DFT results

(112) TiCo4Be3 surface in P4/mmm, treated as non-magnetic | DFT (r2SCAN) | surface energy: 2.94 J/m2
(20-21) Y3Mg surface in P63/mmc | DFT (r2SCAN) | surface energy: 0.96 J/m2
Ag2CuSbS4 in I-42m, (110) surface | r²SCAN+rVV10 | surface energy: 0.46 J/m2
Y2Cu3Ga5 in Ibam, (010) surface | DFT (r2SCAN) | surface energy: 1.37 J/m2
MgAl2O4 spinel in Fd-3m, (311) surface | DFT (r2SCAN) (remark: may be polar) | surface energy: 2.04 J/m2; vs experiment: MgAl2O4 (spinel, Fd-3m): mean surface energy 1.8 J/m² (surface enthalpy, derived indirectly, oxide melt solution calorimetry)
(111) Nb3Ge2 surface in P4/mbm | DFT-PBEsol | surface energy: 2.03 J/m2
(32-3) CoIn3Al8Sb12 surface in P1 | r²SCAN+rVV10 | surface energy: 0.71 J/m2
(0001) Ni31Si12 surface in P321, treated as non-magnetic | DFT-PBEsol | surface energy: 2.26 J/m2
La2MgRh4Ge3 in P-4m2, (001) surface | DFT (r2SCAN) | surface energy: 1.25 J/m2
(001) Sr2FeIrO6 surface in P-1 | DFT (r2SCAN) | surface energy: 1.36 J/m2
(110) La2ZnO4 surface in Cmce | r²SCAN+rVV10 | surface energy: 1.21 J/m2
(20-21) 4H-BaRhO3 surface in P63/mmc | DFT (r2SCAN) | surface energy: 1.03 J/m2
(112) Tb2Ni2Zn surface in Immm, treated as non-magnetic | DFT-PBEsol | surface energy: 1.34 J/m2
(01-15) MgZrO3 surface in R-3 | DFT (r2SCAN) | surface energy: 1.27 J/m2
(210) HfSb surface in P213 | DFT (r2SCAN) | surface energy: 1.27 J/m2
(112) gamma-ZrH surface in P42/mmc | DFT (r2SCAN) | surface energy: 1.83 J/m2
(110) Ti5Sn5O14 surface in P1 | DFT-PBEsol | surface energy: 0.30 J/m2
(331) C15 ScAl2 surface | DFT (r2SCAN) | surface energy: 1.55 J/m2
(210) Ti2MnOs surface in Fm-3m | DFT (r2SCAN) | surface energy: 2.51 J/m2
(21-30) D019 Ni3Sn surface, treated as non-magnetic | DFT (r2SCAN) | surface energy: 1.68 J/m2
(112) LiDy2Ir2 surface in Immm | DFT (r2SCAN) | surface energy: 1.33 J/m2
(110) CsBS2 surface in Immm | DFT (r2SCAN) | surface energy: 0.01 J/m2
(111) Zr2NiCu surface in P21/m, treated as non-magnetic | DFT (r2SCAN) | surface energy: 1.78 J/m2
In3GaP4 in P-43m, (110) surface | r²SCAN+rVV10 | surface energy: 0.87 J/m2
(110) Ca2Pt2Ge surface in C2/c | DFT (LDA) | surface energy: 1.11 J/m2
(11-20) (SF6)(SeF6)7 surface in R-3 | r²SCAN+rVV10 | surface energy: 0.12 J/m2
Cu2CdSnTe4 in I-4, (101) surface | DFT (r2SCAN) | surface energy: 0.36 J/m2
(211) L12 PdCu3 surface | DFT (r2SCAN) | surface energy: 1.76 J/m2
(111) HoIn surface in Pm-3m | DFT-PBEsol | surface energy: 1.18 J/m2
TmCuMo2O8 in P2/c, (100) surface | DFT (r2SCAN) | surface energy: 0.38 J/m2
FeNi7 in Fm-3m, (110) surface | DFT (r2SCAN) | surface energy: 2.56 J/m2
(010) AgMgGaTe3 surface in Cm | r²SCAN+rVV10 | surface energy: 0.38 J/m2